{"compound": "Sn3InLiK2Cs2", "space_group": "Cc, No. 9", "method": "r2SCAN meta-GGA", "formation enthalpy [eV/atom]": -0.36}